Computed values

Within DFT-r2SCAN, a neutral vacant Zn site (site 2 of 2) in tetragonal MnNiZn$_{6}$ (P4/mmm) (32-atom cell) is found to have a density of states within about 0.4 eV of the Fermi level of 0.361 states/eV per atom, a spin polarisation near the Fermi level of -14.30 %, a net spin moment of the cell of 13.76 μB and a largest spin moment on one atom of 3.692 μB.